Mn3Co4As (I4/mmm)
functional: PBEsol
resistivity at 300 K: 26 μΩ cm

Er6Cu16Al7 (Fm-3m)
functional: r2SCAN
resistivity at 300 K: 58 μΩ cm